DFT results

Task: estimate the EAM (force field) result for Fe3Co2Al3 [R3m].
Answer: lowest zone-center optical phonon frequency (negative if imaginary) 127.9 cm-1

Task: estimate the hybrid DFT (HSE06) result for tetragonal MgZnC [#131].
Answer: theoretical bandgap energy 1.15 eV

Task: estimate the DFT (PBEsol) result for trigonal BaAlGeH [#156] (remark: doubtful).
Answer: low-frequency dielectric constant 20.4

Q: What does DFT-LDA give for trigonal PbSbAsO₆ [#149]?
A: The average volume per atom is 13.3 Å^3/atom.